Simulation summary

crystal  symmetry  theory  result
Ga4Pd5Ca2  Fmmm  DFT (r2SCAN)  permittivity at 633 nm (ε1) -7.8; permittivity at 633 nm (ε2) 12
Pu2Tl3KSe6  C2/m  r²SCAN+rVV10  electron density of states mass 14 m_e; effective density of conduction states at 300 K 1.4e+21 per cm³; distance to the next conduction band of its spin 0.00 eV; hole mass 3.2 m_e; hole density of states mass 3.3 m_e; effective density of valence states at 300 K 1.5e+20 per cm³
V2InO5  Cmcm  r²SCAN+U  net magnetic moment 0.38 μB per atom
Ag8TeCl6  R-3  DFT (r2SCAN)  mean Bader basin volume (Ag) 20.4 Å³; mean Bader basin volume (Te) 28.7 Å³; mean Bader basin volume (Cl) 25.4 Å³
CsMnInTe3  C2/c  r²SCAN+rVV10  net magnetic moment 0.00 μB per atom
C12H16FNO4  P-1  r²SCAN+rVV10  electron density of states mass 8.9 m_e; effective density of conduction states at 300 K 6.7e+20 per cm³; distance to the next conduction band 0.15 eV; hole mass 8.1 m_e; hole density of states mass 7.5 m_e; effective density of valence states at 300 K 5.2e+20 per cm³
V4SrK2O12  P4/nbm  DFT (r2SCAN)  mean Bader basin volume (K) 19.7 Å³; mean Bader basin volume (Sr) 16.8 Å³; mean Bader basin volume (V) 7.8 Å³; mean Bader basin volume (O) 17.9 Å³
Al2Ga2Nd  I4/mmm  DFT (r2SCAN)  volume 19.6 Å³ per atom